compound & space group & functional & length of lattice vector a [angstrom] & length of lattice vector c [angstrom] & unit-cell angle β [degrees] \\
\hline
monoclinic phosphoric acid (H$_{3}$PO$_{4}$) & P2$_{1}$/c, #14 & r2SCAN meta-GGA & 5.767 & 11.638 & 95.78 \\